First-principles data

compound, case, theory, remark, thermodynamically stable charge state for EF at the GaN valence band maximum [e], charge state with the lowest formation energy for EF at the CBM of GaN [e]
interstitial H near the interface of pseudomorphic Al0.25Ga0.75N on GaN(0001), "2.7 Å into the GaN from interface 1, the Ga face, (0001), of GaN against Al0.25Ga0.75N, bonded to 1 Ga + 1 N at charge +1, bonded to 3 Ga at charge -1", HISS, one site in one model; shallow levels aren't counted, 1, -1
oxygen vacancy near the interface of (1-100)-oriented GaN with SiO2, "site in the amorphous SiO2 film, 5.4 Å off interface 2, CN = 2 (Si)", r²SCAN, one site in one model; shallow levels aren't counted, 2, 0.00
near-interface N dangling bond with three Ga back bonds for Si3N4 on polar-oriented GaN, "Si3N4/GaN interface 2, nitrogen-polar (000-1) orientation of the GaN, 1.0 Å into the GaN", HSE, one site in one model; shallow levels aren't counted, 0.00, -1